BiCsCuTe$_{3}$ (P2$_{1}$/m) by r2SCAN+rVV10 -> partial DOS of Bi 6s states at E$_{F}$ per eV and Bi atom 0.097, partial DOS of Bi 6p states at E$_{F}$ per eV and Bi atom 0.060, partial DOS of Cu 3d states at E$_{F}$ per eV and Cu atom 0.45, partial DOS of Te 5s states at E$_{F}$ per eV and Te atom 0.006, partial DOS of Te 5p states at E$_{F}$ per eV and Te atom 0.71
Ti6NbIr5 (Cmmm) by DFT (r2SCAN) -> reflection dip wavelength λ$_{dip}$ 410 nm, reflectance at the dip 49 %
La2Ni3Si (P63/mmc) by DFT (r2SCAN) -> formation energy per atom -0.46 eV/atom
Ca$_{7}$Cu$_{17}$O$_{24}$ (Pm) by DFT (r2SCAN) -> B/G ratio 2.12, speed of sound (longitudinal) 4.81 km s⁻¹, v$_{t}$ 2.59 km s⁻¹, average sound speed v$_{avg}$ 2.89 km s⁻¹, characteristic Debye temperature Θ 376 K, minimum lattice contribution to the thermal conductivity 1.1 W m-1 K-1
BeKS$_{3}$Sc (Cmcm) by DFT (r2SCAN) -> electron band mass 0.85 m_e
Li$_{2}$Nb$_{4}$O$_{11}$ (C2/c) by DFT (r2SCAN) -> electron band mass 1.40 m_e
Li$_{15}$Pd$_{4}$ (I-43d) by DFT (r2SCAN) -> palladium 4d occupation number per atom 9.7, palladium 4d band centre (filled states only, Fermi level at zero) -2.60 eV
Y2InGe2 (P4/mbm) by DFT (r2SCAN) -> mean atomic volume 22.8 A^3/atom
InPrRh (P-62m) by DFT (r2SCAN) -> reflectance (λ = 450 nm) 57 %, reflectance (λ = 550 nm) 53 %, reflectance (λ = 633 nm) 49 %, reflectance (λ = 650 nm) 48 %
AsRhY (Pnma) by DFT (r2SCAN) -> ρλ along the worst axis 40.0 ×10⁻¹⁶ Ω m²
SrHf2F10 (C2/c) by hybrid DFT (HSE06) -> calculated smallest direct gap 9.04 eV, calculated band gap including spin-orbit coupling 9.02 eV, calculated E$_{g}$^dir (with SOC) 9.02 eV
La2Rh2Zn (C2/c) by DFT (r2SCAN) -> density of states at the Fermi level 0.51 per eV per atom